First-principles data

According to DFT (r2SCAN), ScNbCoZn in P4mm, No. 99 has a calculated band-gap energy of 0.00 eV.
According to evGW0@r²SCAN, Na$_3$Ba$_3$As$_2$Bi in P-62m, No. 189 (at 3 GPa) has a calculated band-gap energy of 1.51 eV.